HSEsol gives the (110) surface of Pd8Si2P (C2/m) (11.6 Å film) (remark: doubtful: it includes the strain energy of another functional's geometry) a surface energy of 1.74 J m-2.
DFT-PBEsol gives the (001) surface of LaYGe3 (Cmcm) (8.0 Å film) a surface energy of 1.00 J m-2.
DFT-r2SCAN predicts that the (001) CuCo2As2O8 surface (P-1, #2) (thickness t = 12.4 Å) has a surface energy of 0.46 J m-2.
MACE-MPA-0 (machine-learned potential) predicts that the (100) CoPt5 surface (Cmmm, #65) (thickness t = 7.7 Å) has a surface energy of 2.07 J m-2.